gas-phase reaction Hf2Br8 → 2 HfBr4 by r2SCAN+rVV10//PBE0-D3(BJ) (remark: not checked against measurements) -> dissociation enthalpy at 298 K 23.4 kJ/mol
gas-phase reaction [Sc(NEtMe)3]2 → 2 Sc(NEtMe)3 by PBE0-D3(BJ) (remark: not checked against measurements) -> dissociation enthalpy at 298 K 246.7 kJ/mol, reaction entropy at 298 K and 1 bar 223 J/(mol K)
gas-phase reaction [InMe3]2 → 2 InMe3 by CCSD(T)//PBE0-D3(BJ) -> dissociation enthalpy at 298 K 36.1 kJ/mol
gas-phase reaction [AlMe2(SMe)]2 → 2 AlMe2(SMe) by PBE0-D3(BJ) (remark: not checked against measurements) -> dissociation enthalpy at 298 K 190.0 kJ/mol, reaction entropy at 298 K and 1 bar 239 J/(mol K)
gas-phase reaction [Be(OtBu)2]2 → 2 Be(OtBu)2 by ωB97M(2)//PBE0-D3(BJ) (remark: not checked against measurements) -> dissociation enthalpy at 298 K 224.3 kJ/mol
gas-phase reaction [ZnCl(OH)]2 → 2 ZnCl(OH) by ωB97M-V//PBE0-D3(BJ) (remark: not checked against measurements) -> dissociation enthalpy at 298 K 170.9 kJ/mol, Gibbs energy of reaction at 298 K and 1 bar 121 kJ/mol, Gibbs energy of reaction at 500 K and 1 bar 86 kJ/mol, Gibbs energy of reaction at 700 K and 1 bar 51 kJ/mol
gas-phase reaction [GaH2Me]2 → 2 GaH2Me by ωB97M-V//PBE0-D3(BJ) (remark: not checked against measurements) -> dissociation enthalpy at 298 K 95.1 kJ/mol, Gibbs energy of reaction at 298 K and 1 bar 49 kJ/mol, Gibbs energy of reaction at 500 K and 1 bar 16 kJ/mol, Gibbs energy of reaction at 700 K and 1 bar -15 kJ/mol
gas-phase reaction [BiF3]2 → 2 BiF3 by ωB97M(2)//PBE0-D3(BJ) (remark: not checked against measurements) -> dissociation enthalpy at 298 K 76.7 kJ/mol
gas-phase reaction [Sc(OH)3]2 → 2 Sc(OH)3 by r2SCAN-D4//PBE0-D3(BJ) (remark: not checked against measurements) -> dissociation enthalpy at 298 K 261.9 kJ/mol
gas-phase reaction [BH2Br]2 → 2 BH2Br by r2SCAN-D4//PBE0-D3(BJ) (remark: not checked against measurements) -> dissociation enthalpy at 298 K 109.0 kJ/mol
gas-phase reaction [BMe2Br]2 → 2 BMe2Br by r2SCAN-D4//PBE0-D3(BJ) (remark: not checked against measurements; the dimer is a loose pair) -> dissociation enthalpy at 298 K 12.6 kJ/mol
gas-phase reaction [Be(OMe)2]2 → 2 Be(OMe)2 by CCSD(T)//PBE0-D3(BJ) (remark: not checked against measurements) -> dissociation enthalpy at 298 K 240.6 kJ/mol
gas-phase reaction [Y(NHMe)3]2 → 2 Y(NHMe)3 by ωB97M(2)//PBE0-D3(BJ) (remark: not checked against measurements) -> dissociation enthalpy at 298 K 252.1 kJ/mol
the gas-phase reaction [Zn(tBu)2]2 → 2 Zn(tBu)2 by r2SCAN-D4//PBE0-D3(BJ) (remark: not checked against measurements; the dimer is a loose pair) -> dissociation enthalpy at 298 K 34.9 kJ/mol
the gas-phase reaction [InH2(OMe)]2 → 2 InH2(OMe) by CCSD(T)//PBE0-D3(BJ) (remark: not checked against measurements) -> dissociation enthalpy at 298 K 211.2 kJ/mol
the gas-phase reaction [La(OEt)3]2 → 2 La(OEt)3 by r2SCAN-D4//PBE0-D3(BJ) (remark: not checked against measurements) -> dissociation enthalpy at 298 K 204.8 kJ/mol
gas-phase reaction [BMe2F]2 → 2 BMe2F by PBE0-D3(BJ) (remark: not checked against measurements; the dimer is a loose pair) -> dissociation enthalpy at 298 K 9.5 kJ/mol, reaction entropy at 298 K and 1 bar 127 J/(mol K)
gas-phase reaction [MgI2]2 → 2 MgI2 by r2SCAN-D4//PBE0-D3(BJ) (remark: not checked against measurements) -> dissociation enthalpy at 298 K 140.3 kJ/mol
gas-phase reaction [ZnMeBr]2 → 2 ZnMeBr by ωB97M(2)//PBE0-D3(BJ) (remark: not checked against measurements) -> dissociation enthalpy at 298 K 58.0 kJ/mol
gas-phase reaction [LiH]2 → 2 LiH by r2SCAN-D4//PBE0-D3(BJ) (remark: not checked against measurements) -> dissociation enthalpy at 298 K 194.7 kJ/mol
the gas-phase reaction [ZnF2]2 → 2 ZnF2 by ωB97M(2)//PBE0-D3(BJ) (remark: not checked against measurements) -> dissociation enthalpy at 298 K 123.9 kJ/mol
gas-phase reaction [Hf(SH)4]2 → 2 Hf(SH)4 by ωB97M-V//PBE0-D3(BJ) (remark: not checked against measurements) -> dissociation enthalpy at 298 K 142.3 kJ/mol, Gibbs energy of reaction at 298 K and 1 bar 75 kJ/mol, Gibbs energy of reaction at 500 K and 1 bar 30 kJ/mol, Gibbs energy of reaction at 700 K and 1 bar -15 kJ/mol
the gas-phase reaction [Cd(OtBu)2]2 → 2 Cd(OtBu)2 by PBE0-D3(BJ) (remark: not checked against measurements) -> dissociation enthalpy at 298 K 157.4 kJ/mol, reaction entropy at 298 K and 1 bar 207 J/(mol K)
gas-phase reaction [B(iBu)3]2 → 2 B(iBu)3 by ωB97M-V//PBE0-D3(BJ) (remark: not checked against measurements; the dimer is a loose pair) -> dissociation enthalpy at 298 K 32.1 kJ/mol, Gibbs energy of reaction at 298 K and 1 bar -21 kJ/mol, Gibbs energy of reaction at 500 K and 1 bar -62 kJ/mol, Gibbs energy of reaction at 700 K and 1 bar -103 kJ/mol